Crystal, System, Method, Remark, Equilibrium charge state for EF = E_VBM of 4H-SiC [e], Lowest-formation-energy charge state at the 4H-SiC conduction band minimum [e]
O vacancy close to the interface between SiO2 and 4H-SiC(1-100), "2-coordinated site (all Si) in amorphous SiO2, 1.2 Å away from interface 2", r²SCAN, one site in one model; shallow levels aren't counted; the defect moves or rebonds away from this site, 0.00, -2